Task: estimate the DFT-PBEsol result for GaTaO4 in P1.
Answer: energy difference ΔE with respect to the P2/c ordered configuration 39.61 meV atom⁻¹

Task: estimate the BEEF-vdW result for InNbO4 in P2_12_12 (remark: doubtful: it includes the strain energy of another functional's geometry).
Answer: energy difference ΔE with respect to the P2/c ordered configuration 85.84 meV atom⁻¹

Task: estimate the hybrid DFT (HSE06) result for Sn3GeTe4 in Pmmm (remark: doubtful: it includes the strain energy of another functional's geometry).
Answer: energy difference ΔE with respect to the P2/c ordered configuration -0.976 meV atom⁻¹

Task: estimate the DFT-PBEsol result for InTaO4 in C2.
Answer: energy difference ΔE with respect to the P2/c ordered configuration 39.37 meV atom⁻¹